Calculated properties

PBEsol ΔSCF on HSE06 geometries gives an Al atom (bonded to 3 O at 1.73 to 1.88 Å; 1.6 Å from the defect's centre; 1.1 Å into the amorphous Al2O3 from the interface) at an O vacancy (charge 0; 1.2 Å into the amorphous Al2O3 from the interface) in a stack of amorphous Al2O3 on amorphous SiO2 (remark: atoms' shifts narrowly missed their lab check; one small model of the interface; the frozen core made Al's shifts 12% off in test molecules) a core-level Al 2p binding-energy shift (relative to the same atom without the defect) of -1.07 eV, an initial-state part of the Al 2p shift (relative to the same atom without the defect) of -0.38 eV and a final-state (screening) part of the Al 2p shift (relative to the same atom without the defect) of -0.69 eV.
HSE06 ΔSCF on r2SCAN geometries gives C on Al's site next to interstitial O in alpha-Al2O3 (R-3c) (charge -3, atom: Al with 5 O at 1.76 to 2.27 Å and 1 C at 1.86 Å, 1.9 Å from the defect) (remark: such values missed their lab check, which had only other elements) a core-level Al 2p binding-energy shift (relative to the perfect crystal) of -1.96 eV.
r2SCAN ΔSCF predicts that Al on Zr's site next to F on O's site in HfZrO4 (Pc) (polar orthorhombic phase, Hf and Zr in alternate (001) planes, charge 0, on the O site with 2 Zr at 2.04 to 2.16 Å and 1 Hf at 2.13 Å, atom: Al with 5 O at 1.90 to 1.98 Å and 1 F at 1.98 Å, part of the defect) (remark: such values missed their lab check, which had only other elements) has a core-level Al 2p binding-energy shift (relative to Al on Hf's site at charge -1) of 0.35 eV, an initial-state part of the Al 2p shift (relative to Al on Hf's site at charge -1) of 0.26 eV and a final-state (screening) part of the Al 2p shift (relative to Al on Hf's site at charge -1) of 0.09 eV.
HSE06 ΔSCF gives an Al atom (bonded to 4 O at 1.76 to 1.77 Å; 5.2 Å into the amorphous Al2O3 from the interface) in a stack of amorphous Al2O3/amorphous InGaZn4O7 heterostructure (remark: atoms' shifts narrowly missed their lab check; one small model of the interface; the frozen core made Al's shifts 12% off in test molecules) a core-level Al 2p binding-energy shift (relative to the mean line inside the amorphous Al2O3) of 0.23 eV.
PBEsol ΔSCF on HSE06 geometries gives an Al atom (bonded to 2 O at 1.79 to 1.94 Å and 2 N at 1.87 to 1.89 Å; 2.0 Å from the defect's centre; 0.8 Å into the Al0.25Ga0.75N from the interface at the Ga face (0001) of Al0.25Ga0.75N) at an N vacancy (charge +3; 1.5 Å into the Al0.25Ga0.75N from the interface at the Ga face (0001) of Al0.25Ga0.75N) in a stack of Al2O3-on-Al0.25Ga0.75N heterostructure with (0001) substrate orientation (remark: atoms' shifts narrowly missed their lab check; one small model of the interface; the glass has partly ordered; includes a wider rearrangement of the stack; atoms move off their sites; the frozen core made Al's shifts 12% off in test molecules; not converged with the cell's size) a core-level Al 2p binding-energy shift (relative to the mean line inside the Al0.25Ga0.75N without the defect) of 1.65 eV and an initial-state part of the Al 2p shift (relative to the mean line inside the Al0.25Ga0.75N without the defect) of 1.40 eV.
r2SCAN ΔSCF predicts that an Al atom (bonded to 4 O at 1.72 to 1.83 Å; 5.0 Å into the amorphous Al2O3 from the electrode's outer plane) in a stack of Mo(110)/amorphous Al2O3/Mo(110) with an excess of 6.2 O atoms nm⁻² (remark: atoms' shifts narrowly missed their lab check; one small model of the interface; the stack has a lower, rebuilt form; the shift's zero is unsure by a few tenths of an eV; the frozen core made Al's shifts 12% off in test molecules) has a core-level Al 2p binding-energy shift (relative to the mean line 3 to 5.5 Å from the metal in the amorphous Al2O3) of -0.17 eV.
HSE06 ΔSCF on r2SCAN geometries gives an O–Al defect pair (ON–AlGa) in GaN (gallium(III) nitride) (charge +1, atom: Al with 3 N at 1.87 to 1.88 Å and 1 O at 1.90 Å, part of the defect) (remark: such values missed their lab check, which had only other elements) a core-level Al 2p binding-energy shift (relative to Al on Ga's site at charge 0) of 0.94 eV.
r2SCAN ΔSCF predicts that an Al atom (bonded to 4 O at 1.72 to 1.92 Å; 2.7 Å from the defect's centre; 5.3 Å into the amorphous Al2O3 from the electrode's outer plane) at an O vacancy (3.8 Å into the amorphous Al2O3 from the electrode's outer plane) in a stack of amorphous Al2O3 film with TiN(001) top and bottom electrodes and 5.2 × 10¹⁴ cm⁻² of extra oxygen (remark: atoms' shifts narrowly missed their lab check; one small model of the interface; the stack has a lower, rebuilt form; the shift's zero is unsure by a few tenths of an eV; the frozen core made Al's shifts 12% off in test molecules) has a core-level Al 2p binding-energy shift (relative to the mean line 3 to 5.5 Å from the metal in the amorphous Al2O3 without the defect) of 0.82 eV.
PBEsol ΔSCF on r2SCAN geometries gives an Al atom (bonded to 7 Ti at 2.73 to 2.89 Å and 2 Hf at 2.76 to 3.02 Å; in the electrode's outer plane) in a stack of amorphous HfO2 capacitor with Ti3AlC(001) electrodes (remark: atoms' shifts narrowly missed their lab check; one small model of the interface; the stack's own moments are left out; the frozen core made Al's shifts 12% off in test molecules) a core-level Al 2p binding-energy shift (relative to the mean line inside the electrode) of -0.47 eV, an initial-state part of the Al 2p shift (relative to the mean line inside the electrode) of -0.42 eV and a final-state (screening) part of the Al 2p shift (relative to the mean line inside the electrode) of -0.05 eV.
HSE06 ΔSCF predicts that an Al atom (bonded to 4 O at 1.75 to 1.81 Å; 2.1 Å from the defect's centre; 2.0 Å into the amorphous Al2O3 from the interface) at an O vacancy (charge +2; 1.2 Å into the amorphous Al2O3 from the interface) in a stack of amorphous Al2O3 on bixbyite In2O3(001) (remark: atoms' shifts narrowly missed their lab check; one small model of the interface; the frozen core made Al's shifts 12% off in test molecules; not converged with the cell's size) has a core-level Al 2p binding-energy shift (relative to the mean line inside the amorphous Al2O3 without the defect) of 0.96 eV.
r2SCAN ΔSCF predicts that Al on Ga's site next to Si on Ga's site in beta-Ga2O3 (C2/m) (charge +1, on the Ga site with 6 O at 1.94 to 2.07 Å and the Ga site with 4 O at 1.84 to 1.87 Å, atom: Al with 6 O at 1.87 to 2.00 Å, part of the defect) (remark: such values missed their lab check, which had only other elements) has a core-level Al 2p binding-energy shift (relative to Al on Ga's site at charge 0) of 0.39 eV, an initial-state part of the Al 2p shift (relative to Al on Ga's site at charge 0) of 0.37 eV and a final-state (screening) part of the Al 2p shift (relative to Al on Ga's site at charge 0) of 0.02 eV.
r2SCAN ΔSCF on HSE06 geometries predicts that an Al atom (bonded to 5 O at 1.81 to 1.92 Å; 0.5 Å into the amorphous Al2O3 from the interface) in a stack of amorphous HfO2/amorphous Al2O3 heterostructure (remark: atoms' shifts narrowly missed their lab check; one small model of the interface; the frozen core made Al's shifts 12% off in test molecules) has a core-level Al 2p binding-energy shift (relative to the mean line inside the amorphous Al2O3) of -0.12 eV.
PBEsol ΔSCF on HSE06 geometries predicts that an Al atom (bonded to 5 O at 1.74 to 1.98 Å; 2.2 Å from the defect's centre; 2.9 Å into the amorphous Al2O3 from the interface) at an O vacancy (charge +2; 5.1 Å into the amorphous Al2O3 from the interface) in a stack of amorphous Al2O3/amorphous InGaZnO4 heterostructure (remark: atoms' shifts narrowly missed their lab check; one small model of the interface; includes a wider rearrangement of the stack; the frozen core made Al's shifts 12% off in test molecules) has a core-level Al 2p binding-energy shift (relative to the mean line inside the amorphous Al2O3 without the defect) of 1.02 eV, an initial-state part of the Al 2p shift (relative to the mean line inside the amorphous Al2O3 without the defect) of 1.04 eV and a final-state (screening) part of the Al 2p shift (relative to the mean line inside the amorphous Al2O3 without the defect) of -0.02 eV.
r2SCAN ΔSCF on HSE06 geometries predicts that an Al atom (bonded to 5 O at 1.81 to 1.94 Å; 5.3 Å into the amorphous Al2O3 from the interface) in a stack of amorphous Al2O3 on ZnO(11-20) (remark: atoms' shifts narrowly missed their lab check; one small model of the interface; the frozen core made Al's shifts 12% off in test molecules) has a core-level Al 2p binding-energy shift (relative to the mean line inside the amorphous Al2O3) of 0.02 eV.
PBEsol ΔSCF on r2SCAN geometries predicts that a Sn–Al defect pair (SnHf–AlHf) in monoclinic hafnia (charge -1, atom: Al with 6 O at 1.85 to 2.10 Å, part of the defect) (remark: such values missed their lab check, which had only other elements) has a core-level Al 2p binding-energy shift (relative to Al on Hf's site at charge -1) of -0.05 eV.
HSE06 ΔSCF gives an Al atom (bonded to 6 O at 1.86 to 1.99 Å; 1.7 Å into the amorphous Al2O3 from the interface at the Ga face (0001) of GaN) in a stack of Al2O3-on-GaN heterostructure with (0001) substrate orientation (remark: atoms' shifts narrowly missed their lab check; one small model of the interface; the glass has partly ordered; the frozen core made Al's shifts 12% off in test molecules) a core-level Al 2p binding-energy shift (relative to the mean line inside the amorphous Al2O3) of -0.56 eV.
HSE06 ΔSCF on HSE06+D3(BJ) geometries gives an Al atom (bonded to 6 O at 1.83 to 1.99 Å; 2.6 Å into the amorphous Al2O3 from the interface) in a stack of amorphous-Al2O3/SnO(001) stack (remark: atoms' shifts narrowly missed their lab check; one small model of the interface; the frozen core made Al's shifts 12% off in test molecules) a core-level Al 2p binding-energy shift (relative to the mean line inside the amorphous Al2O3) of -0.47 eV.
PBEsol ΔSCF on HSE06 geometries gives an Al atom (bonded to 4 O at 1.72 to 1.88 Å; 1.8 Å into the amorphous Al2O3 from the interface) in a stack of Al2O3 on In0.5Ga0.5As(001) (As-term.) (remark: atoms' shifts narrowly missed their lab check; one small model of the interface; the alloy is an ordered stand-in; the frozen core made Al's shifts 12% off in test molecules) a core-level Al 2p binding-energy shift (relative to the mean line inside the amorphous Al2O3) of -0.55 eV, an initial-state part of the Al 2p shift (relative to the mean line inside the amorphous Al2O3) of -0.08 eV and a final-state (screening) part of the Al 2p shift (relative to the mean line inside the amorphous Al2O3) of -0.47 eV.
HSE06 ΔSCF predicts that an Al atom (bonded to 1 H at 1.71 Å and 5 O at 1.82 to 1.92 Å; bonded to the added H; 0.1 Å into the amorphous Al2O3 from the interface) at interstitial H (charge -1; 0.3 Å into the amorphous ZrO2 from the interface) in a stack of amorphous ZrO2 on amorphous Al2O3 (remark: atoms' shifts narrowly missed their lab check; one small model of the interface; the frozen core made Al's shifts 12% off in test molecules) has a core-level Al 2p binding-energy shift (relative to the mean line inside the amorphous Al2O3 without the defect) of -1.38 eV.
r2SCAN ΔSCF on HSE06 geometries gives an Al atom (bonded to 5 O at 1.72 to 2.21 Å; 1.9 Å into the amorphous Al2SiO5 from the interface at the Ga face (0001) of GaN) in a stack of Al2SiO5 on GaN(0001) (remark: atoms' shifts narrowly missed their lab check; one small model of the interface; the frozen core made Al's shifts 12% off in test molecules) a core-level Al 2p binding-energy shift (relative to the mean line inside the amorphous Al2SiO5) of -0.44 eV.
HSE06 ΔSCF gives an Al atom (bonded to 4 N at 1.89 to 1.92 Å; 5.9 Å into the Al0.25Ga0.75N from the interface at the metal face (0001) of Al0.25Ga0.75N) in a stack of SiO2 on the polar faces of Al0.25Ga0.75N (remark: atoms' shifts narrowly missed their lab check; one small model of the interface; the frozen core made Al's shifts 12% off in test molecules) a core-level Al 2p binding-energy shift (relative to the mean line inside the Al0.25Ga0.75N) of 0.02 eV.
PBEsol ΔSCF on r2SCAN geometries gives substitutional S on the N site (SN) in AlN (aluminum nitride) (charge +1, atom: Al with 3 N at 1.85 Å and 1 S at 2.26 Å, 2.3 Å from the defect) (remark: such values missed their lab check, which had only other elements) a core-level Al 2p binding-energy shift (relative to the perfect crystal) of 0.67 eV.
PBEsol ΔSCF on HSE06 geometries predicts that an Al atom (bonded to 4 O at 1.74 to 1.77 Å; 4.8 Å into the amorphous Al2O3 from the interface) in a stack of amorphous Al2O3 on β-Ga2O3(-201) (remark: atoms' shifts narrowly missed their lab check; one small model of the interface; the glass has partly ordered; the frozen core made Al's shifts 12% off in test molecules) has a core-level Al 2p binding-energy shift (relative to the mean line inside the amorphous Al2O3) of -0.32 eV, an initial-state part of the Al 2p shift (relative to the mean line inside the amorphous Al2O3) of -0.31 eV and a final-state (screening) part of the Al 2p shift (relative to the mean line inside the amorphous Al2O3) of -0.01 eV.
HSE06 ΔSCF on r2SCAN geometries gives an oxygen–aluminum divacancy (VO–VAl) in rhombohedral LAO (charge -1, atom: Al with 6 O at 1.82 to 1.92 Å, 3.8 Å from the defect) (remark: such values missed their lab check, which had only other elements) a core-level Al 2p binding-energy shift (relative to the perfect crystal) of -0.46 eV.